Simulation summary

compound, case, theory, shortest central atom–ligand distance d(I–Cl) [Å], max. central atom-ligand distance d(I-Cl) [Å], smallest angle between two I–Cl bonds at the same I atom [°], largest angle subtended at I by two Cl atoms [°]
gaseous ICl3⁻, "doublet, anion of: iodine trichloride", ωB97X-D3(BJ), 2.497, 2.766, 92, 177